The (01-18) surface of NbCr2C2 in R-3m was studied in r²SCAN, where its surface energy σ equals 1.79 J/m^2.

intermetallic MnAl2 in C2/c, No. 15 was studied in r²SCAN, where its twist rate of the spin spiral equals 450 ° per nm, its spin-spiral period equals 8 Å and its departure from collinearity between the closest mutually rotated neighbouring moments in the spiral equals 65 deg.

Within r²SCAN, the calcium titanium oxide Ca3TiO5 in C2/m, No. 12 is found to have a calculated bandgap energy of 3.63 eV.

Within r²SCAN+rVV10, the strontium titanium niobium nitride SrTiNb2N5 in P2_1/m, No. 11 is found to have a calculated bandgap energy of 0.00 eV.